{"compound": "4H-carborundum", "system": "Fe interstitial defect, N↑ − N↓ equivalent to 0 μB at q = +2 and 1 μB at q = +1, higher-lying local minimum at q = +1", "method": "HISS + one-dimensional multiphonon theory with HSE06 coupling", "remark": "a lower electronic state was found; from an extrapolated curve; other routes probably dominate; such values missed their lab check badly, and real capture can be far faster", "direct multiphonon electron capture cross-section at 300 K, charge state +2 [cm²]": 4.5e-23}
{"compound": "gas-phase reaction Al(EtCp)Cl2 → Al(CH3)Cl2 + cyclo[C(CH2)CHCHCHCH]", "method": "transition-state theory on PBE0-D3(BJ) with Lindemann falloff", "remark": "the same calculation in ωB97M-V missed its lab check on main-group rates; a bond opens before this saddle, over an unknown barrier", "log10 of an upper bound on the rate constant in s⁻¹ at 300 °C, in 100 Pa of N₂": -5.9}
{"compound": "α-cristobalite SiO₂(101) slab with single (Q3) silanols at a coverage of 4.9 nm⁻²", "system": "C atom (in C5H5Ru; bonded to H, 2 C and Ru; one of 5 alike) of the adsorbed product of the step O-H* + RuCp2 → O-Ru(C5H5)* + CpH, surface coverage 0.61 nm⁻²", "method": "r²SCAN on r²SCAN+rVV10 geometries", "remark": "the product may have lower forms", "ground-state q_Bader(C) [e]": -0.06, "Bader charge on C in the core-hole state, including the charge of the hole [e]": -1.16, "ΔN_Bader of the adsorbate (core-hole state minus ground state, overestimates charge transfer)": 0.16, "difference between the highest and lowest initial-state C 1s shifts of like atoms [eV]": 0.18}
{"compound": "O₂ interstitial in amorphous In-Zn oxide with a cation ratio of In:Zn = 1:2", "system": "site by a void, relaxed structure for q = 0: triplet O₂, zero metal coordination on each O", "method": "HSE06", "remark": "a learned potential made the glass; not checked against measurements, and a related check on crystals missed; one site in one model", "transition level ε(0/2-) measured down from the CBM [eV]": 0.63, "transition level ε(0/-) measured down from the CBM [eV]": 0.54, "transition level ε(-/2-) measured down from the CBM [eV]": 0.72}
{"compound": "the reaction SiHOH* → OH* + SiH* on Mo(110)", "method": "rev-vdW-DF2", "remark": "this method missed its lab check", "reaction barrier measured from the adsorbed reactant [eV]": 0.64}
{"compound": "fluorinated (111) surface of bixbyite In₂O₃ bearing 3.4 bridging fluorine atoms per square nanometer", "system": "etch step *InF + *O + HF(g) + H2O(g) → *InF-F + *O-H + H2O(g) (HF splitting its H-F bond over InF and O, with H2O as the proton's relay), at a site with one In that starts bonded to O at 2.15, O at 2.16, O at 2.20, O at 2.25, O at 2.27 and F at 2.28 Å, 1.78 nm² cell", "method": "r²SCAN+rVV10", "remark": "not checked against measurements; no saddle was found; the barrier from the intact adsorbed state is unknown; the path is probably at a poor site", "energy barrier measured from the path's initial state [eV]": 0.00}
{"compound": "reaction Al(EtCp)(CH3)* → Al(EtCp)* + CH3* on Al/Co-terminated CoAl(110)", "method": "rev-vdW-DF2", "remark": "a much lower path may exist", "Al-C bond length in the transition state (breaking bond) [Å]": 2.53, "imaginary frequency of the transition state (magnitude, rigid slab) [cm⁻¹]": 186, "net Bader charge of the adsorbate at the transition state [e]": -0.49, "ZPE correction to Ea,fwd [eV]": -0.01}
{"compound": "gaseous CH3CH2CH2CH2CH2CH2CH2CHSH", "method": "ωB97M-V//ωB97X-D3(BJ)", "remark": "not checked against measurements", "adiabatic ionization potential [eV]": 6.58}